DFT results

DFT (PBEsol) run on intermetallic BaIn2Ga2 in I4/mmm, +3.6% biaxial strain in the (110) plane finished: computed electronic band gap = 0.00 eV
hybrid DFT (HSE06) run on ordered In0.25Al0.75P0.5As0.5 in P-4m2, +2% uniaxial strain along [110] finished: computed electronic band gap = 1.98 eV